First-principles data

HfZrSiGeO8 [I-4m2], +3% uniaxial strain along [110] | DFT (PBE) | mean transverse strain ε_trans: -1.040 %
SrGaSO2 [P4/mmm] | PET-OMat-S (machine-learned potential) | polycrystalline shear modulus in the Voigt-Reuss-Hill approximation: 23.76 GPa | VRH-averaged elastic modulus E: 65.62 GPa | C11: 167.5 GPa | C12: 100.4 GPa | C13: 46.65 GPa | C33: 128.7 GPa
InF3 [R-3c] | PET-MAD-S 1.6 (machine-learned potential) (remark: without LO-TO splitting) | highest optical phonon frequency at Γ: 589 cm-1
Sc4In3N7 [R-3m], R-3m order with 43% unlike pairs | DFT (PBE) | formation energy from the elements: -0.93 eV/atom
YSc2InN4 [I4/mmm] | HSEsol | calculated band gap: 1.57 eV
Zr5C2N3 [R-3m] | PET-OMat-S (machine-learned potential) | formation energy from the elements: -1.50 eV/atom
SnTiMoS6 [Cm] | DFT-LDA | volume per atom: 18.3 Å³/atom
ZrOS [P-4m2], at 10 GPa | DFT (PBEsol) | calculated band gap: 1.94 eV
CoPd3Ni2Si3 [I-4m2] | AM05 (remark: doubtful: it includes the strain energy of another functional's geometry) | formation energy from the elements: -0.14 eV/atom
HfTiN2 [P-6m2], on the lattice of HfZrN2 | optB88-vdW | calculated band gap: 0.00 eV
TaMnCoAl [F-43m], -0.75% uniaxial strain along [110] | DFT (r2SCAN) (remark: doubtful: it includes the strain energy of another functional's geometry) | strain energy per atom: -0.807 meV atom⁻¹
CeNi4Al [Cmmm], on the lattice of CeNi4Si | DFT (PBE) | mean NN distance: 2.468 Å | average Al-site bond length (8 nearest neighbors): 2.429 Å
SnPb3S2Se2, free-standing 2D crystal | hybrid DFT (HSE06) (remark: doubtful) | IP: 4.83 eV
LiLaRu2O6 [P4/mmm] | optB88-vdW | mean density of states in a window of roughly ±0.2 eV centred on EF: 0.724 states/eV per atom | spin polarization ratio near the Fermi energy: 12.27 % | largest single-site spin moment (m_max): 0.374 μ_B
Sb2S3, free-standing 2D crystal, +2.4% biaxial strain in its plane | revPBE+D3(BJ) (remark: doubtful) | harmonic mean of the directional hole effective masses: 0.535 m₀
AuAg2Cu3 [Fmm2] | DFT (PBE) (remark: doubtful) | mean density of states in a window of roughly ±0.2 eV centred on EF: 0.262 states/eV per atom